Task: estimate the rSCAN result for B4PSb3 (space group R3m).
Answer: calculated min. direct gap 0.875 eV

Task: estimate the optB88-vdW result for In3ScAl2Sb6 (space group Pmm2) (remark: doubtful: it includes the strain energy of another functional's geometry).
Answer: enthalpy of formation -0.18 eV/atom

Task: estimate the rigid-ion Morse (force field) result for Sr5MgO6 (space group C2/m) (+1% biaxial strain in the (100) plane).
Answer: atomic volume 16.0 Å³/atom

Task: estimate the PBEsol result for Pd3Au3Cu3InSn2 (space group P-1).
Answer: DOS within ~0.4 eV of E_F 0.405 states/eV per atom, G_VRH 30.32 GPa, isotropic Young's modulus in the Voigt–Reuss–Hill (VRH) scheme 85.28 GPa, highest Gamma-point phonon wavenumber of the calculated cell 194.6 cm⁻¹, mixing energy relative to PdAuCuIn and PdAuCuSn in the Pmmm structure -0.515 meV atom⁻¹ and Poisson's ratio (Voigt–Reuss–Hill average) 0.406